Computed values

Q: What does r2SCAN+U give for Rb2TlV2F7 (I4/mmm, no. 139)?
A: The volume is 16.2 Å³ per atom.

Task: estimate the r2SCAN result for La2NiSi (R3m, no. 160).
Answer: free-carrier plasma frequency 0.59 eV, square root of the mean-square Fermi velocity 1.29 ×10⁵ m/s, interconnect figure of merit ρλ 199 ×10⁻¹⁶ Ω m², lowest plasma frequency ω_p 0.51 eV, ħω_p (max) 0.63 eV and ρ × λ (best axis) 180 ×10⁻¹⁶ Ω m²

Q: What does r2SCAN give for Y6As2TeS3 (C2/m, no. 12)?
A: The electric field gradient (EFG) V_zz at arsenic nuclei is 1.45 ×10²¹ V/m², the η of the EFG at As is 0.47, the modulus of the arsenic nuclear quadrupole coupling e²Qq/h is 10.9 MHz, the highest-frequency As NQR line is 5.64 MHz, the electric field gradient (EFG) V_zz at tellurium nuclei is 3.07 ×10²¹ V/m² and the η of the EFG at Te is 0.33.

Task: estimate the r2SCAN result for Ti4CO (I41md, no. 109).
Answer: 3d-projected local density of states at the Fermi level per eV per titanium atom 0.48, 2p-projected local density of states at the Fermi level per eV per carbon atom 0.047 and 2p-projected local density of states at the Fermi level per eV per oxygen atom 0.024